Calculated properties

DFT-PBE predicts that gold manganese silicide (AuMnSi) (No. 216) has a volume of 18.0 Å³/atom.

PET-OMat-S+D3(BJ) (machine-learned potential) predicts that TaCu3Te3Se (No. 160) (-2.4% biaxial strain in the (10-10) plane) has a volume of 23.0 Å³/atom.

DFT-r2SCAN gives ordered Si0.5Ge0.5 (No. 53) (-2% biaxial strain in the (001) plane) a volume of 20.8 Å³/atom.

DFT-PBE gives hafnium tantalum niobium nitride (HfTaNb2N4) (No. 12) (-1% uniaxial strain along [100]) a volume of 11.0 Å³/atom.

DFT-PBE gives zinc indium gallium oxide (Zn3InGaO6) (No. 160) (-1.5% uniaxial strain along [0001]) a volume of 12.2 Å³/atom.

PBE+D3(BJ) gives MgSrBaTeO6 (No. 216) a volume of 13.4 Å³/atom.

DFT-r2SCAN gives niobium molybdenum nitride (NbMo5N6) (No. 12) (+1.5% uniaxial strain along [001]) a volume of 10.2 Å³/atom.

PW91 gives lithium tin fluoride (Li2SnF6) (No. 162) a volume of 11.5 Å³/atom.